DFT results

r2SCAN gives N_O-F_i in α-quartz silicon dioxide (space group P3_221) (most stable configuration of each charge state) (remark: not checked against measurements) an Ω_rel for q = +1 with E_F at the valence-band maximum of 9.0 Å³ and a ΔV_rel (q = +1, E_F = E_C) of 23.9 Å³. r2SCAN gives the polar Pca2₁ phase of Hf0.5Zr0.5O2 with 6.25 cat.% Gd and compensating vacancies on 1.56% of O sites ((111) thin film, in-plane biaxial strain -3%, one Hf15Zr15Gd2O63 quasirandom supercell, homogeneous ferroelectric switching with the path passing through the tetragonal polymorph) (remark: the same calculation in r2SCAN+rVV10 missed its lab check; real films switch at far lower fields) a forward-switching intrinsic E_c, from the steepest gradient of the energy–polarization path of 10.2 MV/cm and a homogeneous-switching coercive field from the path's steepest slope, backward of 4.1 MV/cm. r2SCAN gives an O atom (bonded to 1 In, 1 Ga and 2 Zn; 3.00 Å from the defect) at interstitial H (charge -1; as H on metal; nearest metals Ga at 1.5 Å, Ga at 2.5 Å, Ga at 2.6 Å, Zn at 3.2 Å and Ga at 3.4 Å) in low-density amorphous InGaZnO4 (5.53 g/cm³) (remark: such values missed their lab check; a learned potential made the glass; usually not the lowest form at this charge; includes a lasting rearrangement of the glass) a ¹⁷O NMR quadrupolar coupling parameter C_Q of -2.75 MHz and a quadrupolar asymmetry of 0.69. RPBE gives Ta_Ni in NiAl (nickel monoaluminide) (space group Pm-3m) (remark: not checked against measurements) a formation energy above that of the most favorable Ta site, at the Ni-rich extreme where the formation energy of a native defect falls to zero of 2.37 eV, a formation energy above that of the most favorable Ta site, at the Al-rich extreme where the formation energy of a native defect falls to zero of 0.56 eV and a formation energy relative to the most stable Ta site, at the midpoint of the chemical potential range of 1.46 eV. r2SCAN+rVV10 gives the reaction N-AlMe2* + N → N-AlMe(CH2)* + NH (hydrogen abstraction by a radical; following N-H* + AlMe3 → N-AlMe2* + CH4; the grafted Al is bonded to one N and one NH2 of the surface) on (10-10) surface of AlN with one NH2 group on each outermost aluminum atom and one hydrogen atom on each outermost nitrogen atom (0.93 nm² supercell) a top of the slab's occupied states referenced to vacuum before the step of -5.53 eV, a pre-reaction slab LUMO (vs. vacuum) of -1.35 eV and an out-of-plane dipole moment change per cell from the starting surface to the transition state (outward positive) of -0.19 e Å. HSE06 (partly with r2SCAN force constants) + T-matrix and Boltzmann transport predicts that Gd_Mg in rocksalt magnesia (defect charge +1, conc. 1E20 cm-3, temp. 300 K, relaxation-time approx., w/o free-carrier scattering) (remark: the same calculation in r2SCAN missed its lab check on dopants that give free carriers; the defect's scattering is probably a little low) has an upper cutoff frequency for 50% of the cumulative phonon thermal conductivity of 6.5 THz and a phonon mean free path (MFP) at which cumulative κ reaches 50% of the total of 21 nm. r2SCAN+rVV10 predicts that polar orthorhombic (Pca21) Hf0.5Zr0.5O2 with Nd on 18.8% of the cation sites and compensating vacancies on 4.69% of the O sites (stress-free, one quasi-random Hf13Zr13Nd6O61 cell) (remark: not checked against measurements; the polar phase is strongly distorted) has a direction-averaged optical permittivity of 4.74. r2SCAN+rVV10//rev-vdW-DF2 gives the reaction Al(C2H5)2* → Al(C2H5)* + C2H5* on Al/Rh-terminated RhAl(110) (remark: this method puts whole depositions too far uphill) a surface reaction energy ΔE, each adsorbate in its own cell of -0.13 eV. transition-state theory on HSE06-D3(BJ)//r2SCAN+rVV10 gives the reaction O-H* + MoOCl4 → O-MoOCl3* + HCl at a full inhibitor layer of aniline (bound by aniline + OH* → C6H6N* + H2O; 4.5 per nm²) on non-crystalline Al2O3 with 7.2 surface OH groups per square nanometer (cell footprint 1.11 nm², gas pressure set to 10 Pa) (remark: not checked against measurements; from a constrained structure, not a true saddle; its electronic state is in doubt; one patch of a glass that a learned potential made; the adsorbed precursor is ionized, so this holds only at about one per cell; the slab has a lower form; with estimated vibrations) a log10 of the net rate per site in s⁻¹ at 250 °C, ignoring competing reactions of -21.9, a log10 of the net rate per site in s⁻¹ at 400 °C, ignoring competing reactions of -17.1 and a log10 of the net rate per site in s⁻¹ at 550 °C, ignoring competing reactions of -14.1. r2SCAN+rVV10 predicts that t-ZrO2:Co (P42/nmc) with 3.12% Co on the cation sublattice and 1.56% charge-compensating V_O on the O sublattice (relaxed lattice parameters and positions (zero stress), one Zr31CoO63 SQS, no configurational averaging) (remark: not checked against measurements) has a shortest lattice parameter of the pseudocubic cell of 5.081 Å, an intermediate axis length of the pseudocubic unit cell of 5.081 Å and a longest pseudocubic lattice constant of 5.186 Å. PBEsol predicts that monoclinic (P21/c) ZrO2 with Ti on 6.25% of the cation sites (clamped to the polar phase's (001) plane at +1% biaxial strain, in its own lowest orientation, one quasi-random Zr30Ti2O64 cell) (remark: not checked against measurements) has a total energy difference with respect to the Pca2_1 ferroelectric film of -50.9 meV per formula unit. PBEsol on rescaled r2SCAN geometries gives a free-standing 1.17 nm thick (100) film of NbP (niobium monophosphide) (space group I4_1md) (at 300 K, for charge transport in the [010] direction in a slab of 7 atomic planes) (remark: not checked against measurements; functionals differ widely on its moments; very sensitive to the Fermi level) a Sharvin conductance per unit width with E_F shifted by -0.2 eV of 5.83 G₀/nm, a Sharvin conductance per unit width with E_F shifted by -0.1 eV of 5.33 G₀/nm, a Sharvin conductance per unit width with E_F shifted by +0.1 eV of 5.02 G₀/nm and a Sharvin conductance per unit width with E_F shifted by +0.2 eV of 4.56 G₀/nm. r2SCAN predicts that Mn on the Al sublattice at the metastable structure of the Σ5 (310)[001] symmetric tilt boundary in θ-CuAl2 (most stable solute configuration, Γ = 1/0.91 atoms/nm²) has a nearest Al neighbor distance of the Mn solute of 2.55 Å, a nearest Cu neighbor distance of the Mn solute of 2.67 Å, a Bader charge of the Mn solute of -0.02 e, a Hirshfeld magnetic moment of the manganese solute of 3.50 Bohr magnetons and a Voronoi volume V_V of solute Mn of 14.6 Å³. r2SCAN-D4//PBE0-D3(BJ) predicts that the gas-phase reaction CuI2 → CuI + I (remark: spin-orbit coupling is treated only roughly) has a bond dissociation energy at 298 K (as an enthalpy) of 221.3 kJ/mol. r2SCAN+rVV10 gives a slab model of the tetragonal Hf0.5Zr0.5O2 (110) surface (P42/nmc, free-standing, 6 cation layers) (3.6 x 3.6 x 5.2 Å reference cell for hkl, interleaved Hf and Zr planes, top and bottom surfaces each with 2 HCl adsorbed per 26 Å² cell) (remark: not checked against measurements; it may have no barrier to the lower form; sensitive to the arrangement of H; only metastable; the k-mesh can miss a band edge) an average bulk-based EA of the two surfaces of 4.07 eV. transition-state theory on r2SCAN+rVV10 predicts that the reaction [C2H3O2]* + Ru(dmbd)(CO)3 → [C2H3O2]Ru(dmbd)(CO)2* + CO (Ru(dmbd)(CO)3 = tricarbonyl(2,3-dimethylbutadiene)ruthenium) at a full inhibitor layer of acetic acid (bound by AcOH → C2H3O2* + ½ H2; 6.7 per nm²), less one molecule per cell, on clean Cu(111) (cell footprint 1.48 nm², gas pressure set to 10 Pa) (remark: not checked against measurements; an unconfirmed saddle; with estimated vibrations) has an Arrhenius E_a of the reaction from the adsorbed state at 250 °C of 2.11 eV, a log₁₀ of the Arrhenius prefactor for the surface reaction starting from the adsorbed state, in s⁻¹, at 250 °C of 11.1, a log10 of the rate constant from the adsorbed state in s⁻¹ at 250 °C of -9.3, a log10(k_rev/s⁻¹) at 250 °C of 7.0 and a log10 of the reaction probability at 250 °C of -22.8.